Ca4Ir2Ni2AlGa (space group C2)
functional: MACE-MPA-0 (machine-learned potential)
lowest zone-centre optic mode frequency (negative when imaginary): 62.14 cm⁻¹

Co7LiCu4 (space group Pmm2)
functional: SevenNet-0 (machine-learned potential)
lowest zone-centre optic mode frequency (negative when imaginary): 66.73 cm⁻¹

ordered LiIn0.5Ga0.5SeTe (space group C2)
functional: SevenNet-l3i5 (machine-learned potential)
lowest zone-centre optic mode frequency (negative when imaginary): 53.37 cm⁻¹

Cd3 Mg3 Se2 Te4 (space group P3m1)
functional: MACE-MPA-0 (machine-learned potential)
lowest zone-centre optic mode frequency (negative when imaginary): 19.64 cm⁻¹

Cd3 Mg3 S1 Se5 (space group P3m1)
functional: PET-OMat-S (machine-learned potential)
lowest zone-centre optic mode frequency (negative when imaginary): 25.78 cm⁻¹

Cd1 S4 Sn3 (space group Pm-3m)
functional: DFT-LDA
lowest zone-centre optic mode frequency (negative when imaginary): 47.07 cm⁻¹

Ga2Al3O8 (space group C2/m)
functional: MACE-MPA-0 (machine-learned potential)
lowest zone-centre optic mode frequency (negative when imaginary): 147.9 cm⁻¹

Ge2 O6 Sr1 Zn1 (space group R-3)
functional: r2SCAN+D3(BJ)-ATM
lowest zone-centre optic mode frequency (negative when imaginary): 95.53 cm⁻¹
ε_∞ (isotropic average): 3.170
mean long-wavelength refractive index: 1.780
refractive index difference n_e − n_o: -0.140